Computed values

monoclinic Hf4TeSe3 (Cc, No. 9), ordering with Cc symmetry, 50% of pairs unlike; r²SCAN; energy relative to the ordered C2 structure: -3.520 meV/atom
monoclinic Mg2Ge2P3As (C2, No. 5), ordering with P1 symmetry, 67% of pairs unlike; r²SCAN; energy relative to the ordered C2 structure: 0.000 meV/atom